{"compound": "Si0.5Ge0.5(100)(2×1) with two Cl per dimer (one on each atom)", "system": "etch step Cl2(g) → Cl (held as an anion, near the surface but with no covalent bond to it) + Cl (on the site's neighbour Ge and the site's own Si), with the surface's Ge-Si (the named bond) parted (the first reaction of Cl2 near the Si-Ge dimer bond of (*Ge)2(*GeCl)SiCl), near the site: one Ge that starts bonded to Cl at 2.16, Si at 2.40, Si at 2.41 and Si at 2.46 Å, 1.22 nm² cell", "method": "RPBE//r2SCAN+rVV10", "remark": "r2SCAN+rVV10 missed its lab check on barriers; another bond may react more easily; one random arrangement of the alloy", "E(TS) − E(adsorbed reactants) [eV]": 1.05, "saddle-point energy relative to the separated-reactant asymptote [eV]": 1.15, "reverse activation energy [eV]": 0.40, "overall Ea (max. rise from any state to a later state) [eV]": 1.15}